Computed values

Q: What does DFT-PBEsol give for MnZn [Pm-3m] ((110)-plane biaxial strain: +2%)?
A: The DOS within ~0.2 eV of E_F is 0.529 states/eV per atom, the avg. Fermi velocity v_F is 2.859 10⁵ m/s, the largest local spin magnetic moment μ_spin is 2.853 Bohr magnetons, the total energy per atom referenced to zero strain is 8.496 meV per atom and the mean in-plane stress (negative in compression) is 5.067 GPa.
Experiment gives unstrained Mn0.50Zn0.50 (alloy, β1, CsCl type, Pm-3m) an ordered moment of 3.4 μB (for Mn, canted, total Mn moment, neutron diffraction).

Task: estimate the GFN1-xTB (tight binding) result for ordered Ga0.75Al0.25As [R3m] (+3% strain applied along the [1-100] axis).
Answer: total energy per atom referenced to zero strain 5.001 meV per atom and uniaxial stress (+ tensile, − compressive) 2.291 GPa